Computed values

Formula  Symmetry  Functional  Formation energy per atom [eV per atom]
copper divanadate  Fdd2  r2SCAN+U  -1.8
La2In3N5  P21  DFT (r2SCAN)  -0.6
AgV2O5  Pnma  r2SCAN+U  -2.0
CuZnCoFeS4  P21  r2SCAN+rVV10  -0.6